Calculations on a V_W× center in W2B (#140) (W-rich chemical potentials, 24 atoms per supercell, biaxial ε∥ = -2% in (001)) with PW91 (remark: doubtful: it includes the strain energy of another functional's geometry) yield an E_f of 2.26 eV.

With MACE-MPA-0+D3(BJ) (machine-learned potential), we obtain for ordered AlAs0.5Sb0.5 (#8) an elastic tensor component C44 of 25.16 GPa.